formula; symmetry; method; atomic volume [Å3/atom]
Mn3 Ru1 Sn8; No. 89; DFT (PBEsol); 19.0
Ga1 In3 N2 P1 Sb1; No. 8; DFT-LDA; 20.2